Calculated properties

At the r2SCAN+rVV10 level, monoclinic cesium tin selenide (Cs2Sn3Se7) (space group C2/c) shows a formation energy of -0.75 eV per atom.
According to r2SCAN, MgZn7O8 (space group P3m1) has an elastic constant (C11) of 208 GPa, an elastic constant (C12) of 125 GPa, an elastic constant (C13) of 110 GPa, an elastic constant (C33) of 213 GPa, an elastic constant (C44) of 39.8 GPa and an elastic constant (C14) of -0.2 GPa.